First-principles data

MgZn (Pm-3m) (on the lattice of AgZn) was studied in r²SCAN, where its density of states within about 0.2 eV of the Fermi level equals 0.274 states/eV per atom and its mean Fermi velocity equals 13.02 10⁵ m/s.

Within PBE+D3(BJ), RbAlPBr (Cc) (+0.5% biaxial strain in the (100) plane) is found to have a hole mass (harmonic mean over directions) of 2.068 m_e, an energy relative to the unstrained cell of 0.137 meV/atom and a mean in-plane stress, positive in tension of 0.165 GPa.

hexagonal Mg2Ni (P6222) (+1.5% biaxial strain in the (10-10) plane, other dimensions held) was studied in GGA-PBEsol, where its mean distance to the nearest neighbour equals 2.637 Å, its shortest distance from Ni to its first shell of neighbours equals 2.580 Å and its longest distance from Ni to its first shell of neighbours equals 2.693 Å.

TiMo2 (Fmmm) (+1.5% biaxial strain in the (010) plane) was studied in MACE-MPA-0 (machine-learned potential), where its energy relative to the unstrained cell equals 6.680 meV/atom and its mean in-plane stress, positive in tension equals 4.328 GPa.

Cs2Na2PBr (P4mm) was studied in GGA-PBE, where its bulk modulus equals 12 GPa.

Within CHGNet 0.3.0 (machine-learned potential), marcasite-type RuP2 (Pnnm) (-1.5% biaxial strain in the (100) plane) is found to have a lowest optical phonon at the zone centre (negative if imaginary) of -119.4 cm⁻¹.

Within GW (G0W0@PBE), PbZnTe2 (P-4m2) is found to have a calculated band gap of 0.71 eV.

Sb (I41/amd) was studied in revTPSS, where its calculated band gap equals 0.00 eV. When Sb (amorphous) is measured, the band gap is 0.1 eV.

Within DFT-LDA, CoNi3Ge2Si2 (Pm) (-2.25% biaxial strain in the (001) plane, other dimensions held) is found to have a density of states within about 0.2 eV of the Fermi level of 0.295 states/eV per atom.

Within GGA-PBE, Ru3Sb (Pmmn) is found to have a volume of 15.6 Å³ per atom.

bcc lanthanum metal (at 4 GPa) was studied in GGA-PBE, where its calculated band gap equals 0.00 eV. When La (γ, Im-3m) at ambient pressure is measured, the band gap is 0 eV (metallic, no gap).

SnHfSi2O8 (Pm) was studied in GGA-PBEsol, where its volume equals 10.0 Å³ per atom.

Within LDA (VWN), HfPtS4 (P2/m) (remark: doubtful: the k-points may have missed a band edge, or a crossing of bands) is found to have a mean electron effective mass of 0.39 electron masses.

Within GGA-PBEsol, NaIO2F2 (Cmcm) (+1.2% biaxial strain in the (010) plane) is found to have a calculated band gap of 4.23 eV.

fluorite-type dibismuth tetroxide was studied in GGA-PBE, where its density of states at the Fermi level equals 0.774 states/eV per atom and its mean Fermi velocity equals 2.590 10⁵ m/s.

Al5BN6 (R3) (+1% biaxial strain in the (0001) plane) was studied in GGA-PBEsol, where its volume equals 9.7 Å³ per atom.